Simulation summary

We ran GGA-PBEsol on K4 O5 W1 (No. 79) and found that its bulk modulus B is 28 GPa.

When W2RuCo3 (R-3m) is calculated with PET-OMat-S (machine-learned potential), the bulk modulus B is 254 GPa.

When Co1 Pt6 Si7 (No. 123) is calculated with GGA-PBEsol, the bulk modulus B is 205 GPa.

When Br6 Ge1 Sb1 Tl1 (No. 149) is calculated with PET-OMAD-S (machine-learned potential), the bulk modulus B is 16 GPa.